Calculated properties

[PBEsol on HSE06 geometries] Al2O3 on Ga-terminated GaAs(001), model's 13 Ga atoms bonded to two As and two O in the GaAs in a stack (remark: atoms' shifts narrowly missed their lab check; one small model of the interface): mean initial-state Ga 2p core-level shift (CLS), referenced to the average BE inside the GaAs = -0.35 eV, lowest initial-state Ga 2p BE shift with respect to the average line position in the GaAs interior = -0.84 eV, maximum initial-state Ga 2p binding energy shift relative to the average line inside the GaAs = -0.05 eV
[ωB97M-V//PBE0-D3(BJ) in PySCF] gas-phase reaction CoBr2 + H2 → CoHBr + HBr (remark: not checked against measurements; the saddle lies below the separated products; oxidative addition wasn't searched): one-step enthalpic barrier at 298 K, measured from the isolated reactants = 138.2 kJ mol⁻¹
[r2SCAN-D4//PBE0-D3(BJ)] gas-phase reaction Zr(NEtMe)4 + H2S → Zr(NEtMe)3(SH) + HNEtMe (remark: not checked against measurements): 298 K reaction enthalpy = -53.6 kJ mol⁻¹
[ωB97M-V//ωB97X-D3(BJ)] gaseous AuBr3, name: gold tribromide: Br 4p character of the excess-electron orbital in the relaxed anion = 66 %, Au 5d character of the excess-electron orbital in the relaxed anion = 26 %, Au 6s character of the excess-electron orbital in the relaxed anion = 5 %, rms radius of the added electron's orbital at the anion equilibrium geometry = 2.3 Å
[CCSD(T)-corrected RPA+rSE//r2SCAN+rVV10] HNMe2 adsorbed on Si(100)-(2×1), with one OH and one H on each dimer, and every OH on the same side of the row, adsorbed without dissociation, 0.85/nm² (remark: not checked against measurements): Ead (negative values indicate attraction to the surface) = -0.78 eV
[HSE06 hybrid DFT] In₄PtSr (Cmcm), DFT-r2SCAN optimised structure, a0 < c0 < b0: ρλ along the a axis at constant λ = 13.7 ×10⁻¹⁶ Ω m², product of bulk resistivity and electron mean free path for current along b, with constant mean free path = 25.1 ×10⁻¹⁶ Ω m², (ρ₀λ)_c, constant mean free path = 18.6 ×10⁻¹⁶ Ω m², product of bulk resistivity and electron mean free path ρ0λ (constant λ, conductivity averaged over directions) = 18.0 ×10⁻¹⁶ Ω m²
[r2SCAN ΔSCF on r2SCAN+rVV10 geometries] clean RuAl(110), C atom (bonded to 3 H and Si; one of 3 alike) of intact adsorbed SiMe3(OMe), at a coverage of 1.00/nm² (remark: not checked against measurements; at best metastable, as a reacted form is lower): initial-state part of the C 1s shift (relative to C bonded to 3 H and Si in gaseous SiMe3(OMe), after adding the adsorbate-free surface's work function) = 1.42 eV
[transition-state theory on ωB97M-V//r2SCAN+rVV10] amorphous Al₂O₃ surface bearing 7.2 OH groups per nm², reaction Ru(tmm)(CO)3 → Ru(tmm)(CO)2* + CO (Ru(tmm)(CO)3 = tricarbonyl(trimethylenemethane)ruthenium) at a full inhibitor layer of acetic acid (bound by AcOH + OH* → C2H3O2* + H2O; 5.4 per nm²), less one molecule per cell,, supercell area 1.11 nm², p_gas = 10 Pa (remark: not checked against measurements; from a constrained structure, not a true saddle; one patch of a glass that a learned potential made; the final products' energy is unknown; the reference layer relaxed to a lower form; the slab has a lower form; with estimated vibrations): log10 of net reaction events per site per second at 150 °C, disregarding competing reactions = -29.8, log10 of net reaction events per site per second at 250 °C, disregarding competing reactions = -24.1, log10 of net reaction events per site per second at 350 °C, disregarding competing reactions = -20.3
[rev-vdW-DF2] surface step CHCHCCH₂O* + O* → CHCHCCHO* + OH* on the (101̄5) face of ruthenium (remark: not checked against measurements): reaction energy E_rxn, non-interacting separate adsorbates = -0.02 eV
[HSE06-D3(BJ)//r2SCAN+rVV10] otherwise clean germanium (001)-(2×1) surface, reaction H* + Cl* → HCl(g) (recombinative desorption) at the two atoms of one dimer (Ge-H and Sn-Cl), A = 2.56 nm² per surface cell (remark: r2SCAN+rVV10 missed its lab check on barriers; the reference surface relaxed to a lower form): forward reaction barrier, Ea,fwd = 1.61 eV, reverse activation barrier measured from the adsorbed final state = 0.13 eV, effective energy barrier including the desorption step (largest climb from any state to any later state) = 1.72 eV
[harmonic transition-state theory on optB88-vdW//rev-vdW-DF2] loss of one Cl atom from adsorbed Al(C₂H₅)₃Cl to the Al/Ir-terminated IrAl(110) surface, leaving Al(C₂H₅)₃* and Cl* (remark: the same calculation in rev-vdW-DF2 missed its lab check on barriers; a bond is so stretched that an adsorbate may be little more than its pieces): decadic logarithm of the forward rate coefficient in s⁻¹ at 200 °C = 9.5, decadic logarithm of the forward rate coefficient in s⁻¹ at 300 °C = 10.0, decadic logarithm of the forward rate coefficient in s⁻¹ at 400 °C = 10.4, log10(k_rev/s⁻¹) at 300 °C, per site at unit coverages = 5.6
[scalar-relativistic r2SCAN] an isolated pair of neutral F and Os atoms, lowest electronic state found, head-on collision, by centre-of-mass energy (remark: not checked against measurements; lacks spin-orbit coupling, which matters here): minimum interatomic separation R_min in a collision at 1 eV = 1.421 Å, minimum interatomic separation R_min in a collision at 3 eV = 1.377 Å, minimum interatomic separation R_min in a collision at 10 eV = 1.273 Å, minimum interatomic separation R_min in a collision at 30 eV = 1.114 Å, minimum interatomic separation R_min in a collision at 100 eV = 0.897 Å
[harmonic transition-state theory on rev-vdW-DF2] the reaction cyclo[CH(CH3)CH2CH2CH2CH2]* → cyclo[C(CH3)CH2CH2CH2CH2]* + H* on Rh(111) (remark: this method missed its lab check on barriers): decadic logarithm of the forward rate coefficient in s⁻¹ at 200 °C = 5.2, decadic logarithm of the forward rate coefficient in s⁻¹ at 300 °C = 6.5, decadic logarithm of the forward rate coefficient in s⁻¹ at 400 °C = 7.3, log10(k_rev/s⁻¹) at 300 °C, per site at unit coverages = 7.1, log10 of the reaction probability per gas-surface collision at 300 °C = -3.3
[RPBE//rev-vdW-DF2] SiBr2(CH3)2 adsorbed on W(110) (remark: the same calculation in rev-vdW-DF2 missed its lab check): adsorption energy, with more negative values meaning stronger binding = 0.20 eV, formation energy ΔEf with respect to gaseous CH₄, SiH₄, HBr and H₂ = -0.75 eV
[r2SCAN + T-matrix and Boltzmann transport] zinc blende Ge₀.₅Si₀.₅, W at an interstitial site (Wᵢ), ordered cell, neutral defect (remark: this method missed its lab check; the real, disordered material conducts heat much less well): critical defect concentration for a 10% drop in κL at 300 K = 1.7e+18 cm⁻³, critical defect concentration for a 50% drop in κL at 300 K = 2.1e+19 cm⁻³
[r2SCAN+rVV10] wurtzite Al₀.₇₅Sc₀.₂₅N with 16.7% Y on the cation sublattice, (0001) layer biaxially strained by -2%, one Al₂₈Sc₁₂Y₈N₄₈ quasirandom cell, no configurational averaging: crystal density = 3.824 g/cm3, effective polar phonon frequency (⊥ c) = 574 cm⁻¹, effective frequency of polar phonons polarized along c = 477 cm⁻¹